{"compound": "wurtzite AlN", "space_group": "P63mc", "system": "Li on Al's site next to a vacancy of N, charge 0, spin 1/2, about Cs symmetry, nucleus: N with 4 Al at 1.85 to 1.91 Å, 1.85 Å from the atom with the most spin, mean of 2 alike, the lower in isotropic coupling's size of 2 such", "method": "r2SCAN on HSE06 geometries", "quadrupole coupling eQVzz/h of ¹⁴N [MHz]": 0.48, "net spin on the atom (in its Voronoi cell) [electrons]": 0.029}